DFT results

HSE06 gives a freestanding sheet of SnGeC$_2$ (remark: doubtful: it includes the strain energy of another functional's geometry) an energy of mixing from GeC and SnC as such sheets of 52.40 meV/atom.